Computed values

According to revTPSS, a (110) slab of tetragonal Ag$_4$O$_4$W (No. 139) (t$_{film}$ = 9.9 Å) (remark: doubtful: it includes the strain energy of another functional's geometry) has an E$_{surf}$ of 0.4 J/m². According to DFT (PBEsol), a (11$\bar{2}$0) slab of rhombohedral ordered SnS$_{0.5}$Se$_{0.5}$ (No. 166) (t$_{film}$ = 4.1 Å) has an E$_{surf}$ of 0.2 J/m². According to DFT (r2SCAN), a (110) slab of tetragonal ordered Ta$_{0.5}$Nb$_{0.5}$C (No. 123) (t$_{film}$ = 4.4 Å) (remark: doubtful: it includes the strain energy of another functional's geometry) has an E$_{surf}$ of 1.7 J/m². According to PET-MAD-S 1.6+D3(BJ) (machine-learned potential), a (11$\bar{2}$0) slab of trigonal calcium nitride chloride (No. 164) (t$_{film}$ = 3.6 Å) has an E$_{surf}$ of 0.8 J/m².